When the etch step (*Ge)GeBr3 + HBr(g) → *GeH + GeBr4(g) (HBr breaking the last Ge-Ge back bond; once the site has reacted with 2 Br2) on Br/Ge(100)-(2×1) with Br-Ge-Ge-Br dimers (in-plane cell area of 1.28 nm²) is calculated with r2SCAN+rVV10 (remark: includes the strain of a crowded layer; may include the relief of strain in an etched pit; other bonds change too), the interatomic distance between the newly bonded Ge and H atoms in the product is 1.52 Å.